Relaxed structures from a DFT study of a regular Al-O bond near the interface of Al2O3 on In-terminated InP(001)

They can include metastable forms and reference structures, such as a clean host or a free molecule. Learned potentials proposed many of the starting structures, and made any amorphous part.

A reaction's end (Al58H4In56O99P48), relaxed in HSE06:
265
Lattice="11.8136 0 0 0 11.8136 0 0.3338 0.4991 31.6408" pbc="T T T"
In 6.439 5.722 0.016
In 0.522 0.122 0.09
O 7.876 10.815 0.12
In 8.981 3.063 0.153
In 2.753 3.33 0.245
In 11.482 6.322 0.184
In 6.075 0.026 0.447
In 8.928 9.228 0.932
In 2.943 9.088 0.997
P 4.512 4.77 1.557
P 7.408 1.785 1.698
P 10.278 4.661 1.695
P 1.534 1.728 1.822
P 1.349 7.43 1.846
P 7.306 7.495 1.773
P 10.637 10.793 1.866
P 4.539 10.649 2.044
In 5.892 3.288 3.137
In 8.96 0.329 3.204
In 11.814 3.217 3.182
In 3.053 6.093 3.218
In 8.84 6.109 3.252
In 0.043 9.132 3.318
In 2.967 0.351 3.383
In 5.97 9.008 3.367
P 4.522 1.811 4.728
P 10.352 1.808 4.737
P 1.525 4.653 4.675
P 7.363 4.669 4.724
P 10.343 7.614 4.7
P 7.485 10.602 4.672
P 4.404 7.613 4.77
P 1.536 10.594 4.783
In 11.869 6.164 6.148
In 5.983 0.265 6.153
In 11.827 0.289 6.18
In 2.989 3.224 6.2
In 8.866 3.244 6.211
In 5.93 6.16 6.213
In 8.912 9.125 6.186
In 2.989 9.136 6.255
P 10.37 4.726 7.644
P 1.503 1.753 7.657
P 7.405 1.753 7.668
P 4.447 4.701 7.676
P 1.484 7.652 7.665
P 7.408 7.67 7.651
P 4.485 10.638 7.656
P 10.363 10.619 7.654
In 2.984 0.285 9.131
In 8.892 0.287 9.127
In 5.928 3.234 9.144
In 11.836 3.242 9.118
In 2.975 6.188 9.125
In 8.902 6.208 9.121
In 5.936 9.148 9.131
In 11.827 9.145 9.132
P 4.436 1.776 10.611
P 10.361 1.774 10.591
P 1.482 4.739 10.587
P 7.415 4.737 10.585
P 4.456 7.656 10.584
P 10.364 7.673 10.615
P 1.477 10.639 10.594
P 7.401 10.64 10.586
In 2.934 9.11 12.018
In 8.87 9.168 12.049
In 5.946 0.318 12.066
In 11.82 0.307 12.09
In 2.948 3.273 12.056
In 8.898 3.273 12.056
In 5.95 6.21 12.08
In 11.848 6.2 12.099
P 4.409 10.607 13.425
P 7.418 1.823 13.522
P 1.428 1.867 13.544
P 4.46 4.713 13.522
P 7.42 7.707 13.54
P 10.315 10.641 13.535
P 10.352 4.74 13.563
P 1.48 7.704 13.58
In 2.961 0.319 14.833
In 5.924 9.239 14.929
In 8.863 0.334 15.003
In 5.916 3.247 15.037
In 2.998 6.192 14.973
In 8.949 6.283 15.045
In 11.686 9.102 15.049
In 11.728 3.267 15.123
P 1.351 10.805 16.315
P 4.614 1.451 16.365
P 7.509 4.703 16.449
P 4.559 7.645 16.416
P 7.262 10.795 16.437
P 1.585 4.703 16.507
P 10.331 1.698 16.606
P 10.503 7.526 16.645
In 2.924 9.216 17.394
In 2.929 2.822 17.531
In 8.792 9.104 17.47
In 6.322 6.418 17.863
In 0.212 0.449 18.129
In 8.725 2.966 18.123
O 1.494 8.003 18.349
H 5.551 3.217 18.379
In 6.16 0.336 18.456
O 6.44 2.799 18.463
O 7.254 8.088 18.532
In 1.141 6.02 18.625
O 1.439 1.998 18.766
O 4.149 3.418 19.123
O 8.009 1.115 19.229
O 2.687 10.187 19.294
H 9.343 4.005 19.351
O 8.636 10.115 19.352
H 6.478 2.671 19.465
O 3.101 6.024 19.735
O 4.388 0.707 19.757
Al 1.33 9.03 19.756
O 5.643 10.227 19.816
O 5.858 5.863 19.881
Al 7.122 9.23 19.881
O 0.679 4.505 20.005
Al 4.389 4.879 20.023
O 11.444 9.313 20.048
O 11.472 11.756 20.059
Al 1.084 2.82 20.274
Al 10.081 10.573 20.319
Al 4.003 10.859 20.3
O 11.87 6.933 20.737
Al 4.323 2.253 20.761
O 6.296 2.336 20.939
Al 8.014 1.334 20.985
O 11.38 2.382 21.057
O 2.294 8.403 21.118
O 2.526 2.804 21.292
Al 2.958 6.834 21.274
O 7.133 8.156 21.348
O 9.527 0.351 21.421
Al 0.401 5.436 21.468
Al 6.137 6.659 21.484
Al 11 8.296 21.537
O 4.587 4.005 21.551
O 9.569 9.482 21.625
Al 11.348 0.699 21.807
O 8.561 2.977 21.763
O 3.198 10.677 21.998
Al 6.818 3.608 22.125
O 4.488 6.826 22.125
Al 10.269 3.189 22.195
O 2.062 5.6 22.23
O 7.253 11.963 22.151
O 4.312 1.185 22.336
O 10.877 4.832 22.445
O 6.884 5.38 22.495
O 1.203 0.834 22.579
Al 3.011 4.009 22.623
O 9.852 7.332 22.636
Al 8.45 8.503 22.656
O 0.345 9.038 22.723
Al 2.16 9.289 22.66
Al 5.918 0.959 22.922
Al 2.859 12.167 22.966
Al 8.954 11.46 23.056
O 10.838 11.42 23.28
O 10.95 2.264 23.522
O 6.49 2.584 23.529
Al 10.191 5.983 23.679
O 1.565 3.661 23.795
O 2.875 8.054 23.768
O 8.491 9.924 23.846
O 4.11 4.676 23.895
Al 0.978 1.979 23.984
Al 3.774 6.488 23.992
O 7.575 7.649 24.003
Al 11.77 10.179 24.033
O 8.791 1.053 24.195
Al 7.155 5.968 24.225
O 1.782 10.273 24.284
O 8.863 5.143 24.443
O 2.785 1.194 24.54
O 11.668 6.308 24.623
O 6.119 12.199 24.642
Al 7.3 1.698 24.821
O 5.287 6.792 24.846
Al 1.135 5.054 24.881
Al 10.249 1.6 25.151
Al 2.376 8.888 25.255
Al 8.138 8.904 25.28
Al 4.986 4.498 25.409
O 6.722 4.699 25.389
O 2.57 5.913 25.389
O 10.961 9.519 25.446
O 12.037 1.381 25.456
O 6.326 9.523 25.585
O 9.403 7.541 25.752
Al 8.46 4.104 25.917
Al 11.326 7.721 25.892
O 10.158 3.292 26.016
Al 5.38 8.114 26.046
Al 3.66 1.349 26.084
Al 6.061 11.186 26.118
O 4.58 2.914 26.154
O 7.778 2.471 26.259
O 1.214 8.261 26.39
O 3.703 8.678 26.368
O 9.694 0.439 26.535
O 1.003 4.252 26.47
O 4.546 11.778 26.771
O 8.551 9.689 26.884
Al 10.233 10.485 26.906
Al 0.725 0.938 27.039
O 4.461 5.287 27.015
Al 2.579 5.053 27.16
O 11.052 6.513 27.226
O 6.523 7.417 27.249
O 2.367 1.401 27.324
Al 11.383 3.561 27.267
Al 9.288 6.624 27.251
O 12.034 11.139 27.263
O 8.589 5.036 27.447
O 6.912 12.06 27.444
Al 8.392 1.276 27.629
Al 2.565 8.046 27.763
Al 4.777 3.612 27.912
O 11.515 1.968 28.073
O 1.891 6.39 28.124
Al 7.624 8.843 28.25
Al 5.518 6.303 28.28
O 3.039 3.761 28.376
O 10.776 9.413 28.438
Al 12.052 6.11 28.584
O 4.118 7.506 28.562
O 6.048 9.659 28.601
Al 5.357 12.143 28.56
O 4.858 2.048 28.651
O 6.114 4.608 28.659
O 8.808 7.463 28.665
O 8.51 2.675 28.773
O 11.648 4.406 28.838
Al 0.382 10.338 28.796
Al 7.841 4.25 28.927
O 1.974 9.494 28.863
Al 3.039 1.896 28.958
O 9.192 12.135 29.081
O 3.661 11.922 29.348
Al 10.657 1.201 29.452
Al 5.145 8.535 29.564
Al 9.972 8.391 29.685
O 8.437 9.537 29.747
O 11.443 7.097 29.827
O 6.097 7.082 29.934
O 11.782 11.686 29.922
Al 3 10.478 29.973
Al 8.02 11.199 30.008
O 6.417 12.001 30.043
O 1.71 2.124 30.152
Al 0.555 3.475 30.197
O 8.091 4.833 30.63
O 10.887 2.481 30.741
O 4.152 9.353 30.713
H 4.251 3.034 30.863
O 1.272 4.724 31.205
O 10.346 8.451 31.431
O 2.102 10.821 31.434

A reaction's end (Al58H4In56O99P48), relaxed in HSE06:
265
Lattice="11.8136 0 0 0 11.8136 0 0.3338 0.4991 31.6408" pbc="T T T"
In 6.428 5.709 0.016
In 0.505 0.134 0.08
O 7.855 10.816 0.112
In 8.972 3.066 0.161
In 2.733 3.318 0.242
In 11.489 6.306 0.174
In 6.062 0.03 0.446
In 8.909 9.221 0.9
In 2.923 9.094 0.99
P 4.506 4.75 1.563
P 7.405 1.778 1.707
P 10.277 4.657 1.703
P 1.525 1.717 1.83
P 1.347 7.423 1.848
P 7.302 7.483 1.773
P 10.623 10.777 1.857
P 4.532 10.64 2.046
In 5.888 3.275 3.146
In 8.956 0.311 3.203
In 11.805 3.205 3.188
In 3.051 6.082 3.216
In 8.835 6.099 3.256
In 11.844 9.12 3.313
In 2.96 0.336 3.387
In 5.963 8.993 3.364
P 4.521 1.79 4.74
P 10.351 1.784 4.746
P 1.527 4.636 4.679
P 7.364 4.651 4.737
P 10.343 7.597 4.71
P 7.483 10.582 4.677
P 4.405 7.594 4.779
P 1.53 10.572 4.79
In 5.984 0.239 6.159
In 11.825 0.264 6.19
In 2.985 3.203 6.204
In 8.866 3.217 6.22
In 5.928 6.139 6.222
In 11.871 6.141 6.151
In 8.908 9.105 6.191
In 2.983 9.109 6.261
P 1.506 1.726 7.669
P 7.413 1.716 7.685
P 4.445 4.674 7.69
P 10.38 4.695 7.654
P 1.487 7.618 7.682
P 7.412 7.646 7.665
P 4.489 10.606 7.666
P 10.365 10.588 7.672
In 2.989 0.253 9.135
In 5.931 3.202 9.145
In 11.841 3.211 9.134
In 2.972 6.15 9.148
In 8.914 6.18 9.123
In 5.939 9.119 9.146
In 11.823 9.104 9.146
In 8.898 0.25 9.152
P 4.448 1.738 10.621
P 10.374 1.739 10.618
P 1.484 4.696 10.627
P 7.429 4.701 10.581
P 4.464 7.616 10.603
P 10.367 7.63 10.645
P 1.486 10.598 10.598
P 7.411 10.594 10.62
In 2.936 9.072 12.024
In 5.96 0.292 12.081
In 11.836 0.254 12.102
In 2.963 3.22 12.077
In 8.902 3.248 12.064
In 5.98 6.172 12.079
In 11.841 6.154 12.139
In 8.867 9.107 12.095
P 4.44 10.554 13.428
P 7.442 1.793 13.547
P 4.511 4.655 13.524
P 1.472 1.784 13.574
P 10.329 4.696 13.615
P 7.425 7.628 13.601
P 1.485 7.672 13.597
P 10.312 10.61 13.55
In 3.069 6.176 14.928
In 2.986 12.012 14.869
In 8.873 0.301 15.043
In 5.946 9.209 14.962
In 11.686 3.136 15.099
In 5.963 3.216 15.066
In 11.658 9.054 15.061
In 8.937 6.215 15.159
P 1.633 4.588 16.332
P 1.356 10.731 16.345
P 4.684 1.379 16.41
P 4.552 7.635 16.436
P 7.24 10.802 16.464
P 7.43 4.648 16.646
P 10.363 1.612 16.669
P 10.479 7.532 16.702
In 2.921 2.742 17.416
In 2.855 9.109 17.483
In 8.814 9.175 17.519
In 6.312 6.534 17.964
H 5.282 3.404 18.11
In 0.313 0.369 18.201
In 8.857 3.033 18.173
O 1.487 7.762 18.362
O 4.494 3.748 18.541
In 1.514 5.742 18.499
In 6.007 12.101 18.51
O 7.293 8.194 18.584
O 1.464 2.045 18.739
O 7.665 1.478 19.177
H 9.711 4.009 19.294
O 2.543 10.035 19.33
O 8.577 10.283 19.381
H 6.726 3.2 19.714
O 3.261 5.72 19.735
O 4.143 0.702 19.789
Al 1.143 8.655 19.831
O 5.562 10.309 19.788
Al 7.091 9.339 19.926
O 6.641 4.103 20.045
O 0.675 4.54 19.97
Al 4.848 4.779 19.973
O 5.69 6.365 19.955
O 11.322 9.293 19.995
O 11.516 11.753 20.11
Al 1.077 2.843 20.263
Al 10.065 10.634 20.344
Al 3.824 10.809 20.301
O 11.903 7.072 20.791
Al 7.926 1.302 20.997
O 11.377 2.408 21.022
Al 4.235 2.004 21.052
O 2.355 8.222 21.085
O 6.111 1.917 21.194
Al 3.096 6.673 21.19
O 9.506 0.401 21.346
O 2.516 2.765 21.279
Al 0.39 5.508 21.411
O 7.098 8.331 21.428
O 4.585 3.86 21.49
Al 6.122 6.829 21.602
Al 10.918 8.357 21.57
O 8.509 2.937 21.68
O 9.534 9.567 21.67
Al 11.34 0.751 21.829
Al 6.712 3.634 21.922
O 3.112 10.578 21.979
Al 10.215 3.206 22.131
O 2.061 5.569 22.163
O 4.469 6.859 22.246
O 7.3 11.839 22.19
O 10.842 4.87 22.356
O 4.208 0.981 22.538
O 6.837 5.437 22.481
O 1.187 0.819 22.617
Al 2.988 4.018 22.6
O 9.809 7.377 22.643
Al 2.159 9.165 22.58
Al 8.418 8.573 22.712
O 0.35 9.087 22.686
Al 5.94 0.978 22.854
Al 8.931 11.46 23.047
O 10.804 11.442 23.246
Al 2.737 11.941 23.17
O 10.933 2.286 23.464
O 6.498 2.661 23.479
Al 10.191 5.992 23.637
O 1.551 3.678 23.783
O 2.813 8.069 23.816
O 4.097 4.694 23.854
O 8.51 9.94 23.917
Al 0.985 1.995 23.988
Al 3.743 6.515 24.004
O 7.53 7.663 24.022
Al 11.778 10.237 23.997
O 8.786 1.088 24.163
Al 7.186 5.948 24.187
O 1.824 10.376 24.236
O 8.874 5.154 24.417
O 6.14 0.441 24.625
O 2.691 1.199 24.624
O 11.663 6.318 24.589
Al 7.291 1.776 24.757
Al 1.121 5.056 24.881
O 5.222 6.803 24.908
Al 10.222 1.634 25.122
Al 8.112 8.917 25.319
Al 2.378 8.977 25.259
O 11.995 1.419 25.446
Al 4.976 4.565 25.388
O 6.724 4.743 25.398
O 2.561 5.898 25.392
O 10.992 9.553 25.414
O 6.314 9.561 25.609
O 9.405 7.572 25.747
Al 8.452 4.127 25.908
Al 11.33 7.75 25.866
O 10.15 3.323 25.994
Al 3.642 1.401 26.103
O 4.552 2.972 26.144
Al 5.366 8.148 26.067
Al 6.062 11.251 26.087
O 7.774 2.491 26.234
O 1.217 8.305 26.369
O 3.696 8.759 26.376
O 9.682 0.457 26.515
O 0.986 4.267 26.474
O 4.543 11.825 26.762
O 8.561 9.702 26.906
Al 10.235 10.511 26.888
Al 0.711 0.978 27.024
O 4.457 5.319 27.03
Al 2.577 5.073 27.156
O 11.063 6.542 27.204
Al 9.298 6.648 27.244
O 12.031 11.173 27.248
Al 11.358 3.585 27.262
O 6.533 7.455 27.262
O 2.348 1.435 27.351
O 8.603 5.059 27.439
O 6.903 12.08 27.451
Al 8.384 1.292 27.601
Al 2.567 8.084 27.752
Al 4.772 3.647 27.899
O 11.498 1.996 28.07
O 1.895 6.425 28.109
Al 5.521 6.323 28.274
Al 7.64 8.855 28.271
O 3.034 3.794 28.388
O 10.791 9.429 28.426
O 4.127 7.548 28.54
O 4.85 2.082 28.64
O 6.126 4.626 28.646
Al 12.057 6.135 28.565
Al 5.355 12.182 28.553
O 8.534 2.693 28.747
O 8.825 7.472 28.672
O 6.085 9.677 28.663
O 11.637 4.436 28.835
Al 0.383 10.373 28.782
Al 7.851 4.263 28.914
O 1.975 9.53 28.852
Al 3.035 1.931 28.967
O 9.175 12.145 29.069
Al 10.629 1.226 29.439
O 3.665 11.952 29.355
Al 5.147 8.548 29.577
Al 9.997 8.404 29.682
O 11.464 7.117 29.819
O 8.47 9.548 29.766
O 6.075 7.078 29.947
O 11.768 11.715 29.911
Al 3.001 10.504 29.968
Al 8.001 11.207 29.993
O 6.41 12.04 30.043
O 1.705 2.154 30.166
Al 0.537 3.496 30.19
O 8.088 4.83 30.629
O 10.874 2.498 30.739
O 4.138 9.365 30.714
H 4.242 3.025 30.869
O 1.256 4.737 31.212
O 10.355 8.438 31.436
O 2.095 10.838 31.429
